DFT results

Q: What does r2SCAN + T-matrix and Boltzmann transport give for an Y-for-Si substitution in β-silicon carbide (defect charge +1, spin moment 2 μB, phonon-electron scattering not included) (remark: this method missed its lab check on dopants that give free carriers; the defect's scattering is probably a little low; leaves out scattering by the defect's spin or reorientation; may not be converged in the phonon mesh; rough, as it's largely extrapolated to long waves)?
A: The 300 K lattice thermal conductivity at a defect density of 1E21 cm-3 is 50.7 W/mK.